scission of surface-bound CCC into surface-bound C2 and a carbon adatom on Mo(321) by rev-vdW-DF2 (remark: this method missed its lab check) → activation barrier from the adsorbed reactant 0.45 eV
Li-substituted wurtzite Zn0.67Mg0.33O, 8.33% on cation sites, with 4.17% of O sites vacant to compensate, σ = 0, single SQS configuration, Zn28Mg16Li4O46 by hybrid DFT (HSE06) (remark: not checked against measurements) → electromechanical coupling kt² 13.1 %
amorphous Al2O3 with 7.2 OH/nm², reaction [C11H19O2]* + Mo(CO)6 → [C11H19O2]Mo(CO)5* + CO at a full inhibitor layer of 2,2,6,6-tetramethyl-3,5-heptanedione (enol) (bound by Hthd + OH* → C11H19O2* + H2O; 1.8 per nm²), A = 1.11 nm², P = 10 Pa by transition-state theory on ωB97M-V//r2SCAN+rVV10 (remark: not checked against measurements; one patch of a glass that a learned potential made; the slab has a lower form; with estimated vibrations) → Arrhenius activation energy of the reaction from the adsorbed state (250 °C) 1.94 eV, log10 of the rate constant of the reaction from the adsorbed state in s⁻¹ (250 °C) -6.4, log10 of the reverse rate constant in s⁻¹ (250 °C) 6.5, log10 of the reaction probability per collision (250 °C) -19.5
PtSi (platinum silicide) (space group Pnma), randomly distributed substitutional Pt on Si sites, 6.0 defects per 100 lattice sites, i.e. 12% of the Si sublattice by LDA on PBEsol geometries (remark: the perfect host distorts too; a cell changed shape, which a film might not allow) → density of states at the Fermi level 0.29 states/(eV atom)